Simulation summary

Q: What does PET-OMat-S (machine-learned potential) give for CeZrS₄ [P4/mmm, no. 123] (1 + 1 superlattice)?
A: The formation energy from the elements is -1.5 eV/atom.

Q: What does LDA give for Cr₃Mo₃Ge₂ [R3̄, no. 148] (2 + 2 superlattice) (remark: doubtful: it includes the strain energy of another functional's geometry)?
A: The formation energy from the elements is -0.1 eV/atom.